DFT results

NiSi2(001)/Pca2_1-HfO2(001)/NiSi2(001) junction in short circuit with Ni termination of both electrodes, 8-cation-layer film, CaF2-type NiSi2 electrodes strained to the film's lattice, monodomain, sharp interfaces, polarization referenced to the cubic fluorite phase
functional: self-consistent HSE06 on r2SCAN+rVV10 geometries
remark: not checked against measurements; the electrode is strained by up to 6.7%; a hybrid is unreliable in the metal
out-of-plane electric field E_z inside the film (negative if antiparallel to P): -0.7 MV/cm

shorted FeCAP made of (001)-oriented Pca21 HfO2 and Ti(0001) electrodes, 8-cation-plane film, Ti (hcp) strained to match, abrupt contacts, single-domain state, P vs. cubic fluorite
functional: RPBE on r2SCAN+rVV10 geometries
remark: not checked against measurements
out-of-plane electric field E_z inside the film (negative if antiparallel to P): -1.6 MV/cm

a shorted capacitor of wurtzite Al0.75Sc0.25N (0001) between Zr-ended ZrB2(0001) electrodes, 8 cation planes thick, ordered alloy with zigzag chains of the rarer cation, AlB2-type ZrB2 strained to fit the film, abrupt single-domain model
functional: LDA on r2SCAN+rVV10 geometries
remark: not checked against measurements; carriers spilled into the film in r2SCAN+rVV10, so barriers and fields reflect a pinned band edge, not the interface
out-of-plane electric field E_z inside the film (negative if antiparallel to P): 9.8 MV/cm

(0001)-oriented wurtzite Al0.67Sc0.33N between shorted (110)-oriented niobium electrodes, thickness 8 cation layers, zigzag-chain ordering of the minority cation, bcc-Nb strained to the film's in-plane lattice, single domain, abrupt interfaces
functional: r2SCAN+rVV10
remark: not checked against measurements; the electrode is strained by up to 5.1%
out-of-plane electric field E_z inside the film (negative if antiparallel to P): 0.6 MV/cm

short-circuited Ru/wz-AlN/Ru heterostructure with all layers (0001)-oriented, 12 cation planes thick, hcp Ru strained to fit the film, abrupt single-domain model
functional: r2SCAN+rVV10
remark: not checked against measurements; sensitive to the k-mesh
out-of-plane electric field E_z inside the film (negative if antiparallel to P): 0.6 MV/cm

shorted FeCAP made of (001)-oriented Pca21 Hf0.5Zr0.5O2 and W(110) electrodes, 8 cation layers thick, ordered alloy, bcc W strained to match the film, abrupt single-domain model, polarization referenced to cubic fluorite, top interface with all outermost cations replaced by Al and 1/2 O removed per outermost cation, polarization pointing away from that interface
functional: RPBE on r2SCAN+rVV10 geometries
remark: not checked against measurements
out-of-plane electric field E_z inside the film (negative if antiparallel to P): -2.4 MV/cm

ferroelectric orthorhombic (Pca2_1) Hf0.5Zr0.5O2(111) sandwiched between short-circuited Mo(111) electrodes, MFM stack with abrupt interfaces, single-domain ordered-alloy FE of 6 cation layers, BCC molybdenum strained to the FE lattice, P counted from nonpolar cubic fluorite
functional: r2SCAN+rVV10
remark: not checked against measurements; the electrode is strained by up to 7.2%
out-of-plane electric field E_z inside the film (negative if antiparallel to P): 2.1 MV/cm

P4mm BaTiO3(001) ferroelectric capacitor with RuO2-terminated SrRuO3(001) top and bottom electrodes in short circuit, 9 cation planes thick, ending in BaO, cubic perovskite SrRuO3 strained to fit the film, abrupt single-domain model, polarity named as it started
functional: LDA on r2SCAN+rVV10 geometries
remark: not checked against measurements; the film is so thin that its interfaces distort its middle; the film lost most of its polarization as it relaxed
out-of-plane electric field E_z inside the film (negative if antiparallel to P): -0.4 MV/cm

short-circuited MoN(0001)/Pca2_1-ZrO2(001)/MoN(0001) heterostructure with each electrode terminated by its Mo plane, 8 cation layers thick, NiAs-type MoN strained to match the film, abrupt interfaces, single domain, polarization referenced to cubic fluorite
functional: r2SCAN+rVV10
remark: not checked against measurements; the electrode is strained by up to 7.6%
out-of-plane electric field E_z inside the film (negative if antiparallel to P): 4.0 MV/cm

(0001)-oriented wurtzite Al0.67Sc0.33N between shorted (111)-oriented platinum electrodes, 8 cation planes thick, ordered alloy with zigzag chains of the rarer cation, fcc Pt strained to fit the film, abrupt single-domain model, with 1/3 N added for each outermost cation at its top interface, polarized away from the top interface
functional: TASK on r2SCAN+rVV10 geometries
remark: not checked against measurements
out-of-plane electric field E_z inside the film (negative if antiparallel to P): -0.9 MV/cm

short-circuited VN(111)/Pca2_1-Hf0.5Zr0.5O2(001)/VN(111) heterostructure with each electrode terminated by its N plane, single-domain ordered-alloy slab with 8 cation planes, rock-salt-structured VN strained to match it, abrupt contacts, P = 0 for cubic fluorite
functional: r2SCAN+rVV10
remark: not checked against measurements; an electrode reconstructed; sensitive to spin
out-of-plane electric field E_z inside the film (negative if antiparallel to P): 6.0 MV/cm

a shorted capacitor of wurtzite Al0.67Sc0.33N (0001) between Ir(111) electrodes, 8 cation planes thick, ordered alloy with zigzag chains of the rarer cation, fcc Ir strained to fit the film, abrupt single-domain model
functional: PBEsol on r2SCAN+rVV10 geometries
remark: not checked against measurements
out-of-plane electric field E_z inside the film (negative if antiparallel to P): 2.4 MV/cm

a shorted capacitor of tetragonal (P4mm) BaTiO3 (001) between V(001) electrodes, 17 cation planes thick, ending in TiO2, bcc V strained to fit the film, abrupt single-domain model
functional: LDA on r2SCAN+rVV10 geometries
remark: not checked against measurements; the electrode is strained by up to 5.9%; carriers spilled into the film in r2SCAN+rVV10, so barriers and fields reflect a pinned band edge, not the interface
out-of-plane electric field E_z inside the film (negative if antiparallel to P): -0.6 MV/cm

a shorted capacitor of polar (Pca21) Hf0.5Zr0.5O2 (111) between Ru(0001) electrodes, 6 cation planes thick, ordered alloy, hcp Ru strained to fit the film, abrupt single-domain model, polarization counted from cubic fluorite, with Nb in place of all the outermost cations and 1/2 O added for each outermost cation at its top interface, polarized away from the top interface
functional: TASK on r2SCAN+rVV10 geometries
remark: not checked against measurements
out-of-plane electric field E_z inside the film (negative if antiparallel to P): 5.2 MV/cm

tetragonal P4mm PbZr0.5Ti0.5O3(001) ferroelectric capacitor with Cu(001) electrodes under short-circuit boundary conditions, 17 cation planes thick, ending in PbO, ordered alloy, fcc Cu strained to fit the film, single domain
functional: RPBE on r2SCAN+rVV10 geometries
remark: not checked against measurements; an interface reacted
out-of-plane electric field E_z inside the film (negative if antiparallel to P): -0.4 MV/cm

shorted FeCAP made of (001)-oriented Pca21 Hf0.5Zr0.5O2 and Hf(0001) electrodes, t_FE = 8 cation layers, ordered cations, hcp-Hf strained to the FE lattice, abrupt monodomain model, P vs. cubic fluorite
functional: LDA on r2SCAN+rVV10 geometries
remark: not checked against measurements; the electrode is strained by up to 5.1%
out-of-plane electric field E_z inside the film (negative if antiparallel to P): 2.1 MV/cm

a shorted capacitor of polar (Pca21) Hf0.5Zr0.5O2 (001) between Si-ended CoSi2(001) electrodes, 8 cation planes thick, ordered alloy, fluorite-type CoSi2 strained to fit the film, abrupt single-domain model, polarization counted from cubic fluorite, with 1 O removed for each outermost cation at its top interface, polarized away from the top interface
functional: PBEsol on r2SCAN+rVV10 geometries
remark: not checked against measurements; the electrode is strained by up to 5.1%
out-of-plane electric field E_z inside the film (negative if antiparallel to P): 0.1 MV/cm

(0001)-oriented wurtzite AlN between shorted (110)-oriented tungsten electrodes, film: 8 cation layers, single domain, electrodes: BCC W strained to film, interfaces: abrupt
functional: TASK on r2SCAN+rVV10 geometries
remark: not checked against measurements
out-of-plane electric field E_z inside the film (negative if antiparallel to P): 5.1 MV/cm

tetragonal P4mm PbTiO3(001) ferroelectric capacitor with Pt(001) electrodes under short-circuit boundary conditions, 17 cation planes thick, ending in PbO, fcc Pt strained to fit the film, single domain, with Ba in place of all the outermost cations at its top interface, polarized toward the top interface
functional: TASK on r2SCAN+rVV10 geometries
remark: not checked against measurements; carriers spilled into the film in r2SCAN+rVV10, so barriers and fields reflect a pinned band edge, not the interface
out-of-plane electric field E_z inside the film (negative if antiparallel to P): -4.4 MV/cm

shorted TiN/PbTiO3/TiN ferroelectric capacitor (tetragonal P4mm film, all layers (001)-oriented), 16 cation planes thick, ending in TiO2 below and PbO above, rock-salt TiN strained to fit the film, abrupt single-domain model, polarized away from the top interface
functional: PBEsol on r2SCAN+rVV10 geometries
remark: not checked against measurements; the electrode is strained by up to 8.1%; sensitive to the k-mesh; carriers spilled into the film in r2SCAN+rVV10, so barriers and fields reflect a pinned band edge, not the interface
out-of-plane electric field E_z inside the film (negative if antiparallel to P): -0.8 MV/cm

a shorted capacitor of polar (Pca21) ZrO2 (001) between VO2-ended SrVO3(001) electrodes, 8 cation planes thick, cubic perovskite SrVO3 strained to fit the film, abrupt single-domain model, polarization counted from cubic fluorite
functional: LDA on r2SCAN+rVV10 geometries
remark: not checked against measurements; the electrode is strained by up to 6.3%; an electrode reconstructed; sensitive to spin
out-of-plane electric field E_z inside the film (negative if antiparallel to P): 6.1 MV/cm

short-circuited WN(0001)/AlN(0001)/WN(0001) capacitor with a wurtzite film and W-terminated electrodes, 8 cation layers thick, NiAs-type WN strained to match the film, abrupt interfaces, single domain
functional: RPBE on r2SCAN+rVV10 geometries
remark: not checked against measurements
out-of-plane electric field E_z inside the film (negative if antiparallel to P): 4.2 MV/cm

shorted FeCAP made of (001)-oriented Pca21 Hf0.5Zr0.5O2 and Pd(111) electrodes, thickness = 8 cation planes, ordered alloy configuration, misfit strain applied to the fcc Pd electrodes, abrupt interfaces and a single domain assumed, polarization w.r.t. nonpolar cubic fluorite
functional: TASK on r2SCAN+rVV10 geometries
remark: not checked against measurements; the electrode is strained by up to 5.4%
out-of-plane electric field E_z inside the film (negative if antiparallel to P): 2.1 MV/cm

short-circuited capacitor of tetragonal P4mm BaTiO3(001) with Rh-terminated RhAl(001) electrodes, 16 cation planes thick, ending in TiO2 below and BaO above, CsCl-type RhAl strained to fit the film, abrupt single-domain model, polarized toward the top interface
functional: TASK on r2SCAN+rVV10 geometries
remark: not checked against measurements; the electrode is strained by up to 5.7%
out-of-plane electric field E_z inside the film (negative if antiparallel to P): 0.2 MV/cm